Crystal	Space group	Case	Method	Remark	Result
carborundum (SiC)	F-43m	F_C at the Si-core Lomer edge dislocation, Burgers vector 1/2⟨110⟩, line along ⟨110⟩, glide plane (001), core structure: 5/7 ring, one defect per 12.3 Å of line	HSE06 on r2SCAN geometries	not checked against measurements; the crystal between the cell's cores is strongly sheared	most stable charge state (at the core, Fermi level at mid-gap) 1 e; most stable charge state (in the bulk, Fermi level at mid-gap) 2 e; transition level above the bulk valence band (+3/+1, at the core) 0.91 eV; transition level above the bulk valence band (+1/0, at the core) 1.79 eV; transition level above the bulk valence band (+3/+2, in the bulk) 1.09 eV; transition level above the bulk valence band (+2/+1, in the bulk) 1.24 eV
interstitial W in amorphous SiO<sub>2</sub>	-	Fermi level in the centre of the gap	r2SCAN	not checked against measurements; a learned potential made the glass; no lower charge was tried	most stable charge state 1 e
extra La atom in densified amorphous SiO<sub>2</sub>	-	Fermi level in the centre of the gap	HSE06 on r2SCAN geometries	not checked against measurements; the glass is a bond-switching model	most stable charge state 1 e
atomic Rh incorporated interstitially in a-C:H ([H] = 36 at.%)	-	Fermi level in the centre of the gap	HSE06 on r2SCAN geometries	not checked against measurements; the glass is a bond-switching model	most stable charge state 0.00 e
aluminium antimonide (AlSb)	F-43m	Al-site Cd at the 30° Sb-core Shockley partial, Burgers vector 1/6⟨112⟩, line along ⟨110⟩, glide plane (111), core structure: glide set, with its core atoms paired along the line, one defect per 17.5 Å of line	HSE06 on r2SCAN geometries	not checked against measurements	most stable charge state (at the core, Fermi level at mid-gap) -1 e; most stable charge state (in the bulk, Fermi level at mid-gap) -1 e
single Ag interstitial in amorphous sp² BN	-	Fermi level in the centre of the gap	r2SCAN	not checked against measurements; the glass is a bond-switching model; the cell was lower at charge 0, which isn't counted	most stable charge state 1 e
interstitial Sn in amorphous Zr<sub>2</sub>Al<sub>2</sub>O<sub>7</sub>	-	Fermi level in the centre of the gap	HSE06 on r2SCAN geometries	not checked against measurements; a learned potential made the glass	most stable charge state 4 e
single Ir interstitial in amorphous sp² BN	-	Fermi level in the centre of the gap	r2SCAN+rVV10 on r2SCAN geometries	not checked against measurements; the glass is a bond-switching model; no lower charge was tried	most stable charge state -1 e
interstitial La in amorphous SrTiO<sub>3</sub>	-	Fermi level in the centre of the gap	r2SCAN+rVV10 on r2SCAN geometries	not checked against measurements; a learned potential made the glass	most stable charge state 3 e
an extra Mn atom in amorphous Si2N2O	-	Fermi level at mid-gap	r2SCAN	not checked against measurements; a learned potential made the glass; no lower charge was tried; the guest binds to a flaw of the glass in some cells	most stable charge state 0.00 e
an extra Ni atom in amorphous Al2SiO5	-	Fermi level at mid-gap	r2SCAN+rVV10 on r2SCAN geometries	not checked against measurements; a learned potential made the glass	most stable charge state 1 e